With PBEsol, we obtain for AgRb2F5 (P4/mmm) a near-Fermi-level density of states (DOS, window half-width ≈ 0.2 eV) of 0.680 states/eV per atom, a Hill-averaged shear modulus G_H of 6.96 GPa, a polycrystalline Young's modulus (Hill) of 18.61 GPa, an elastic constant C11 of 30.75 GPa, an elastic constant C12 of 5.29 GPa and an elastic constant C13 of 15.62 GPa. With HSE06, we obtain for YAuZnIn (F-43m) a near-Fermi-level density of states (DOS, window half-width ≈ 0.2 eV) of 0.294 states/eV per atom and a mean magnitude of the group velocity on the Fermi surface of 10.07 10⁵ m/s. With AM05, we obtain for Ni2ScYMg (I-4m2) a near-Fermi-level density of states (DOS, window half-width ≈ 0.2 eV) of 0.864 states/eV per atom. With MS2, we obtain for PdSrP (I4_1md) (-0.5% uniaxial strain along [100]) a near-Fermi-level density of states (DOS, window half-width ≈ 0.2 eV) of 0.420 states/eV per atom, an E_strain of 0.203 meV/atom and an axial stress under uniaxial loading (tensile positive) of -0.456 GPa. With TPSS, we obtain for LiPdBa2 (R3m) a near-Fermi-level density of states (DOS, window half-width ≈ 0.2 eV) of 0.980 states/eV per atom and a mean magnitude of the group velocity on the Fermi surface of 2.758 10⁵ m/s. With PBEsol, we obtain for Ti2C (P-31m) a near-Fermi-level density of states (DOS, window half-width ≈ 0.2 eV) of 0.992 states/eV per atom. Calculations on AlNb (P2_13) with WC yield a near-Fermi-level density of states (DOS, window half-width ≈ 0.2 eV) of 0.849 states/eV per atom. Calculations on ordered In0.25Ga0.75Y (P4/mmm) with LDA yield a near-Fermi-level density of states (DOS, window half-width ≈ 0.2 eV) of 0.415 states/eV per atom. With r²SCAN+rVV10, we obtain for Pb2SnCGe2 (I-4m2) a near-Fermi-level density of states (DOS, window half-width ≈ 0.2 eV) of 0.229 states/eV per atom. With PBEsol, we obtain for Cu2Co (P-62m) a near-Fermi-level density of states (DOS, window half-width ≈ 0.2 eV) of 1.310 states/eV per atom, a spin polarisation in the vicinity of the Fermi level of -71.75 %, a Hill-averaged shear modulus G_H of 44.34 GPa, a polycrystalline Young's modulus (Hill) of 123.0 GPa, an elastic constant C11 of 284.8 GPa and an elastic constant C12 of 147.8 GPa. With MS2, we obtain for NbZr2C2N (P-3m1) a near-Fermi-level density of states (DOS, window half-width ≈ 0.2 eV) of 0.228 states/eV per atom. Calculations on Al3In2NiY3 (P-62m) with r2SCAN yield a near-Fermi-level density of states (DOS, window half-width ≈ 0.2 eV) of 0.302 states/eV per atom. Calculations on PdAg3 (I4/mmm) with r²SCAN+SOC yield a near-Fermi-level density of states (DOS, window half-width ≈ 0.2 eV) of 0.266 states/eV per atom and a mean magnitude of the group velocity on the Fermi surface of 10.90 10⁵ m/s. Calculations on eta-AuSn4 (Ccce) (+3% uniaxial strain along [100], other dimensions held) with r2SCAN yield a near-Fermi-level density of states (DOS, window half-width ≈ 0.2 eV) of 0.437 states/eV per atom and an axial stress under uniaxial loading (tensile positive) of 2.361 GPa. Calculations on AgIrRu2 (Pmmm) with vdW-DF3-opt2 yield a near-Fermi-level density of states (DOS, window half-width ≈ 0.2 eV) of 1.165 states/eV per atom and a mean magnitude of the group velocity on the Fermi surface of 3.449 10⁵ m/s. With PBEsol, we obtain for Pd2LaBaP2 (P-3m1) a near-Fermi-level density of states (DOS, window half-width ≈ 0.2 eV) of 0.262 states/eV per atom, a Hill-averaged shear modulus G_H of 39.65 GPa, a polycrystalline Young's modulus (Hill) of 103.9 GPa, an elastic constant C11 of 168.3 GPa, an elastic constant C12 of 88.92 GPa and an elastic constant C13 of 49.34 GPa. With r²SCAN+rVV10, we obtain for TiRuCoP2 (I-4m2) a near-Fermi-level density of states (DOS, window half-width ≈ 0.2 eV) of 0.489 states/eV per atom. Calculations on Cu2BaBP (I4mm) with r2SCAN yield a near-Fermi-level density of states (DOS, window half-width ≈ 0.2 eV) of 0.426 states/eV per atom, a Drude plasma energy ħω_p averaged over directions of 4.174 eV, a bare in-plane plasma frequency ω_p,ab of 4.799 eV, a c-axis Drude plasma frequency of 2.492 eV, a direction-averaged ρλ of 15.71 10⁻¹⁶ Ω m² and a basal-plane ρλ of 12.16 10⁻¹⁶ Ω m². With MS-B86bl, we obtain for LaScPt2Ge2 (P-3m1) a near-Fermi-level density of states (DOS, window half-width ≈ 0.2 eV) of 0.346 states/eV per atom. With HISS+SOC, we obtain for Hf2PSe2 (R-3m) a near-Fermi-level density of states (DOS, window half-width ≈ 0.2 eV) of 0.237 states/eV per atom. With r2SCAN, we obtain for HfBe5 (P6/mmm) a near-Fermi-level density of states (DOS, window half-width ≈ 0.2 eV) of 0.231 states/eV per atom, a Hill-averaged shear modulus G_H of 126.0 GPa, a polycrystalline Young's modulus (Hill) of 288.4 GPa, an elastic constant C11 of 271.6 GPa, an elastic constant C12 of 87.36 GPa and an elastic constant C13 of 51.39 GPa. Calculations on PtVS2Se2 (P3m1) with LDA yield a near-Fermi-level density of states (DOS, window half-width ≈ 0.2 eV) of 0.497 states/eV per atom, a spin polarisation in the vicinity of the Fermi level of 34.34 % and a largest local spin magnetic moment μ_spin of 1.021 Bohr magnetons. Calculations on GaCuSe2 (P3m1) with rev-vdW-DF2 yield a near-Fermi-level density of states (DOS, window half-width ≈ 0.2 eV) of 0.206 states/eV per atom and a mean magnitude of the group velocity on the Fermi surface of 2.492 10⁵ m/s. Calculations on CuNb2 (I4/mcm) with PBEsol yield a near-Fermi-level density of states (DOS, window half-width ≈ 0.2 eV) of 0.878 states/eV per atom, a Drude plasma energy ħω_p averaged over directions of 3.210 eV, a bare in-plane plasma frequency ω_p,ab of 3.201 eV, a c-axis Drude plasma frequency of 3.227 eV, a direction-averaged ρλ of 14.95 10⁻¹⁶ Ω m² and a basal-plane ρλ of 15.54 10⁻¹⁶ Ω m².